Calculated properties

At the DFT (r2SCAN) level, the neutral He_{i} defect in Ca2SbAt (R-3m, rhombohedral) (28-atom cell) shows a maximum displacement of a host atom from its unrelaxed position of 0.266 Å. At the DFT (r2SCAN) level, the neutral Ag_{Na} defect in NaAg3S2 (Fd-3m, cubic) (24-atom cell, from the pure elements) shows an energy of formation of 2.24 eV. According to MACE-MPA-0 (machine-learned potential), Na2AgCl3 (Fmmm, orthorhombic) has a bulk modulus K of 26 GPa. At the hybrid DFT (HSE06) level, Fe3CoPtNi3 (Fmmm, orthorhombic) (remark: doubtful: the cell isn't fully relaxed) shows a mean density of states in a window of roughly ±0.4 eV centred on EF of 0.271 states/eV per atom, an electron spin polarization in an energy window around EF of -23.76 % and a highest spin magnetic moment among all atomic sites of 3.503 μ_B. At the EV93 level, the (10-10) surface of AuBi2Sb (R-3m) (6.2 Å film) shows a work function φ of 3.88 eV. At the DFT-PBEsol level, the Nb_{Mg} defect in MgVO3 (Cmcm, orthorhombic) (1 in 6) shows a total spin magnetic moment of the cell of 9 μ_B and a highest spin magnetic moment among all atomic sites of 1.472 μ_B. At the HISS+SOC level, a freestanding sheet of HfSSe shows an EA of 4.95 eV. According to DFT-PBEsol, MgMnAu2(110) surface (Fm-3m, cubic) (9.0 Å film) (remark: doubtful) has a mean density of states in a window of roughly ±0.2 eV centred on EF of 0.496 states/eV per atom.